First-principles data

r²SCAN gives TaRh3Zn2 (Cmmm) a density of states at the Fermi energy of 0.29 per eV per atom.